Simulation summary

PET-OMat-S (machine-learned potential) gives B₆As₅Sb (Pm, monoclinic) a θ_D from elastic constants of 601.3 K. r2SCAN gives PtNb₅ (C2/m, monoclinic) a θ_D from elastic constants of 318.1 K. PBEsol predicts that Al₂AuPd₆ (Fmmm, orthorhombic) has a θ_D from elastic constants of 289.8 K. SevenNet-0+D3(BJ) (machine-learned potential) gives KTaO3 (R-3) a θ_D from elastic constants of 309.9 K. In the lab, KTaO3 (cubic perovskite, Pm-3m) shows a Debye temperature of 594 K (from elastic constants). PBEsol predicts that ordered Mg₀.₂₅Zn₀.₇₅Se (P3m1, trigonal) has a θ_D from elastic constants of 258.7 K. WC predicts that PtCd₂O₄ (Cmmm, orthorhombic) has a θ_D from elastic constants of 332.5 K. vdW-DF3-opt1 predicts that PbAuSeF (P4/nmm, tetragonal) has a θ_D from elastic constants of 186.2 K. PBEsol predicts that LaAlO3 (Imma) (on the lattice of LaVO3) has a θ_D from elastic constants of 556.4 K. PBEsol gives Zn₄Lu (I4/mmm, tetragonal) a θ_D from elastic constants of 251.1 K. PBEsol predicts that GaCr (P4/nmm, tetragonal) has a θ_D from elastic constants of 458.6 K. PBEsol gives Zr₂NbC₂ (Immm, orthorhombic) a θ_D from elastic constants of 531.3 K. PBEsol gives Cu₂Ag₂Pt₃ (C2/m, monoclinic) a θ_D from elastic constants of 255.4 K. PET-MAD-S 1.6 (machine-learned potential) gives Al₂In₂BP₅ (Cm, monoclinic) a θ_D from elastic constants of 436.0 K. r2SCAN predicts that Fe₄V₃TiTa₄ (P2/m, monoclinic) has a θ_D from elastic constants of 386.4 K. r2SCAN predicts that PdSr₂H₄ (I4/mmm, tetragonal) has a θ_D from elastic constants of 292.1 K. PBEsol gives Sc₂TlRbSe₄ (P-6m2, hexagonal) a θ_D from elastic constants of 245.4 K. r2SCAN predicts that MoAs (Cmcm, orthorhombic) (constrained to the NbAs lattice) has a θ_D from elastic constants of 331.1 K. r2SCAN predicts that Ni₂PdPtCr₄ (Cmmm, orthorhombic) (at a pressure of 10 GPa) has a θ_D from elastic constants of 487.9 K. PBEsol gives TaPbNO₂ (P4/mmm, tetragonal) a θ_D from elastic constants of 451.9 K. GFN1-xTB (tight binding) gives AlGa₄In₃N₈ (Pm, monoclinic) a θ_D from elastic constants of 367.0 K. SevenNet-0+D3(BJ) (machine-learned potential) gives ordered Na₀.₂₅Li₀.₇₅O (P1, triclinic) (atomic ordering with P1 symmetry) a θ_D from elastic constants of 511.1 K. HSE06 predicts that ordered Cd₀.₇₅Zn₀.₂₅Se (R3m, rhombohedral) has a θ_D from elastic constants of 203.7 K. MACE-MPA-0 (machine-learned potential) predicts that MnLiPO (Pmma, orthorhombic) has a θ_D from elastic constants of 308.2 K. PBEsol gives In₄Al₂Sr₃ (C2/m, monoclinic) a θ_D from elastic constants of 246.7 K. PBEsol gives PbSrBa₂S₄ (P2/m, monoclinic) (constrained to the Ba₂SrCaS₄ lattice) a θ_D from elastic constants of 259.9 K. r2SCAN predicts that In₅Te₆ (C2/m, monoclinic) has a θ_D from elastic constants of 192.9 K. PBEsol predicts that Ti4Ga3Al (Pmm2) has a θ_D from elastic constants of 445.9 K. SevenNet-l3i5 (machine-learned potential) predicts that Cu₂AuLa (Cmcm, orthorhombic) has a θ_D from elastic constants of 181.9 K. r2SCAN predicts that ordered Al₀.₅Ga₀.₅N (P3m1, trigonal) has a θ_D from elastic constants of 757.3 K. PBEsol gives In₂Ba₃O₅Se (P4/mmm, tetragonal) a θ_D from elastic constants of 292.1 K. r2SCAN predicts that Sc₅AsS₄ (Immm, orthorhombic) has a θ_D from elastic constants of 493.2 K. r2SCAN predicts that MoRu₄Nb (C2/m, monoclinic) has a θ_D from elastic constants of 373.5 K.